Compound, Symmetry, Functional, SOC-induced valence-band spin splitting [meV], Spin-splitting parameter α of the valence band [eV Å], SOC-induced conduction-band spin splitting [meV], Linear spin-splitting coefficient of the conduction band [eV Å]
ZnYKTe₃, Cmcm, r²SCAN with spin–orbit coupling, 0.00, 0.00, 0.00, 0.00